Computed values

* C2 Hf1 Si1 (P6$_3$mc): GGA-PBE effective mass of electrons 0.34 m_0
* Co2 Ge1 Pt2 Si3 (Pm): GGA-PBEsol average distance from the Pt site to its 10 nearest neighbors 2.646 Å
* Co2 Ni1 Ru2 Si10 (Cm), +2% biaxial strain in the (001) plane: GGA-PBEsol N(E) within ~0.4 eV of E$_F$ 0.378 states/eV per atom, strain energy 5.098 meV atom⁻¹, half-trace of the in-plane stress tensor (compression negative) 2.912 GPa
* CuRu (Pm-3m): AM05 calculated energy band gap 0.00 eV
* Al8 As1 P7 (Pmm2): GGA-PBEsol m$_h$* (harmonic average over directions) 0.331 m_0
* Co1 Ga5 Ti1 (P4/mmm): GGA-PBE atomic volume 15.5 Å³ per atom
* Ag6 Cd1 Cl8 (Fm$\bar{3}$m): GGA-PBEsol m$_h$* (harmonic average over directions) 0.660 m_0
* As1 Ga4 P2 Sb1 (P$\bar{4}$2m): MACE-MPA-0+D3(BJ) (machine-learned potential) incompressibility 74 GPa